Formula & Symmetry & System & Functional & Computed E$_g$ (direct) [eV] & lab value \\
\hline
Pb$_2$CaMoO$_6$ & Fm$\bar{3}$m, no. 225 & - & HSE06@PBE & 3.494 & - \\
SnWO5 & I4mm & - & GGA-PBE & 2.100 & - \\
SnPbSeTe & - & sheet & GGA-PBE & 0.689 & - \\
InAl$_5$N$_6$ & Cm, no. 8 & - & HSE06@PBE & 3.603 & - \\
ordered Ge$_{1.5}$Sn$_{1.5}$N$_4$ & Pm, no. 6 & - & HSE & 2.256 & - \\
In3AlO6 & R3 & +1.2% biaxial strain in the (0001) plane & WC & 1.420 & - \\
B1 potassium bromide & - & at 4 gigapascals & HSE & 5.952 & KBr (NaCl structure, Fm-3m) at ambient pressure: band gap = 7.5 eV (approximate value) \\
InHgAsS3 & Cc & +1.5% biaxial strain in the (001) plane & HSE06@PBE & 1.624 & - \\